DFT results

ErOs2Si2 (I4/mmm) / r2SCAN / resistivity times mean free path along worst axis 13.7 ×10⁻¹⁶ Ω m²
BaRh2Sb (R-3m, rhombohedral) / r2SCAN+rVV10 / electrons per atom (filled shells, Sb 5p) 3.6 / band centre from the Fermi level (filled shells, Sb 5p) -3.76 eV
C7H5FO3 (P2_1/c, monoclinic) / r2SCAN+rVV10 shifted to the HSE06 gap / onset of direct absorption at 1 per μm 3.77 eV / computed onset above band gap 0.02 eV / onset of direct absorption at 10 per μm 3.99 eV / direct absorption at 589 nm 0.00 per μm / efficiency of an ideal solar cell 0.5 μm thick by direct absorption 0.3 %
CuAsS2 (Pna2_1, orthorhombic) / r2SCAN / mean Bader charge (Cu) 0.57 e / mean Bader charge (As) 0.82 e / mean Bader charge (S) -0.70 e
C35H27N3O2 (C2, monoclinic) / r2SCAN+rVV10 / mean Bader charge (C) 0.12 e / mean Bader charge (H) 0.06 e / mean Bader charge (O) -1.13 e / mean Bader charge (N) -1.21 e
Hg2P2O7·2H2O (P-1, triclinic) / HSE06 / computed least direct gap 3.85 eV / computed band gap with spin-orbit coupling 3.74 eV / computed least direct gap with spin-orbit coupling 3.82 eV
Ag2GeF6 (P2_1/c, monoclinic) / r2SCAN / energy above hull 0.0 meV/atom / cohesive energy 3.71 eV/atom / density 5.57 g/cm³
Rb2ZrF6 (P-3m1, trigonal) / r2SCAN / gap slope with pressure -11.7 meV/GPa / computed gap slope with log volume 0.33 eV / computed least direct gap slope with log volume 0.40 eV / hydrostatic bulk modulus 28.0 GPa
Nb2Pd9Sb (P4/mmm, tetragonal) / r2SCAN / mean interband ε2 from 800 to 2500 nm 48
Y3Sn5Bi2 (Cmmm, orthorhombic) / r2SCAN+rVV10 / interband ε2 (0.5 eV) 120 / interband ε2 (0.75 eV) 75 / interband ε2 (1 eV) 50 / interband ε2 (1.25 eV) 38 / interband ε2 (1.5 eV) 29 / interband ε2 (2 eV) 23
SrLa2P (R3m, rhombohedral) / r2SCAN+rVV10 / volume 39.0 Å³/atom
CeEu2Si4 (Immm, orthorhombic) / r2SCAN / electrons per atom (filled shells, Eu 4f) 6.8 / band centre from the Fermi level (filled shells, Eu 4f) -0.42 eV / electrons per atom (filled shells, Si 3p) 2.8 / band centre from the Fermi level (filled shells, Si 3p) -3.36 eV
La3RuSn (Pm) / r2SCAN / electrons per atom (filled shells, La 5d) 2.1 / band centre from the Fermi level (filled shells, La 5d) -1.91 eV / electrons per atom (filled shells, La 4f) 0.2 / band centre from the Fermi level (filled shells, La 4f) -1.69 eV / electrons per atom (filled shells, Ru 4d) 7.3 / band centre from the Fermi level (filled shells, Ru 4d) -2.46 eV
Rb2NaIn3Br6 (C2/m, monoclinic) / r2SCAN+rVV10 / quadrupole coupling size (Na) 1.36 MHz / highest NQR line (Na) 0.692 MHz
BaHfGe2O7 (C2, monoclinic) / r2SCAN shifted to the HSE06 gap / refractive index at 589 nm (at 20° from c) 1.81 / refractive index at 589 nm (along b) 1.84 / refractive index at 589 nm (at 29° from a) 1.86
MgTi2In4 (I4/mmm) / r2SCAN / field gradient Vzz (Mg) 0.85 ×10²¹ V/m² / field gradient's asymmetry (Mg) 0.00 / quadrupole coupling size (Mg) 4.09 MHz / highest NQR line (Mg) 1.23 MHz / field gradient Vzz (Ti) -2.89 ×10²¹ V/m² / field gradient's asymmetry (Ti) 0.31